Simulation summary

According to LDA, triclinic K₂Al₂Se₃S (space group P1) (remark: doubtful: it includes the strain energy of another functional's geometry) has an E_mix (ref. KAlS₂ and KAlSe₂, both C2/c) of 2.149 meV atom⁻¹.

According to LAK, monoclinic In₄AlGaP₄Sb₂ (space group Cm) (remark: doubtful: it includes the strain energy of another functional's geometry) has an E_mix (ref. In₂AlP₂Sb and In₂GaP₂Sb, both Imm2) of -0.020 meV atom⁻¹.